DFT results

[CCSD(T)//ωB97X-D3(BJ)] gas-phase dissociation TiMeCl2 → TiCl2 + CH3 (remark: not checked against measurements): bond cleavage energy at 0 K = 2.59 eV
[r2SCAN-D4//ωB97X-D3(BJ)] the gas-phase dissociative ionization e⁻ + SiMe3(OH) → SiMe3⁺ + OH + 2 e⁻ (remark: not checked against measurements): reaction threshold energy from thermochemistry at 0 K = 11.65 eV